At the HSE06 level, Pb2 S2 Te3 Zn3 (R3m) shows an electron effective mass m* of 0.57 m_e.
At the PBEsol level, ordered MgTe0.25Se0.75 (P-43m) shows an electron effective mass m* of 0.21 m_e.
At the HSE06 level, Cl6 Fr2 Ga1 Tl1 (Fm-3m) shows an electron effective mass m* of 0.40 m_e.
At the r2SCAN level, Ca2 Se3 Sn1 (P-3m1) shows an electron effective mass m* of 0.27 m_e.
According to PBEsol, LuBiO4 (C2/c) has an electron effective mass m* of 0.24 m_e.
At the PBEsol level, Cl2 La2 O3 Pb2 S1 (Pm) shows an electron effective mass m* of 0.80 m_e.
At the r2SCAN level, LiCuSc2Te4 (I-42m) shows an electron effective mass m* of 1.25 m_e.
According to PBEsol, ordered Rb0.5K0.5AgTe (P-3m1) has an electron effective mass m* of 0.06 m_e.